Computed values

1. Ba₂SbVO₆ (#38), lattice parameters set to Pb₂SbVO₆ values: DFT (PBE) mean distance to the nearest neighbour 1.953 Å, mean distance from the Ba site to its 5 nearest neighbours 2.649 Å
2. MnCr2O4 (I41md), +3% biaxial strain in the (100) plane: r2SCAN meta-GGA largest spin moment on one atom 4.399 μB
3. PdAu2In3 (R3m): PET-OMat-S (machine-learned potential) (remark: without LO-TO splitting) highest zone-center phonon 157 cm-1
4. LaHfNO₂ (#51): r2SCAN meta-GGA lattice constant a 5.924 Å, lattice constant b 3.973 Å, lattice constant c 5.948 Å, density 8.621 g/cm³, mean distance to the nearest neighbour 2.149 Å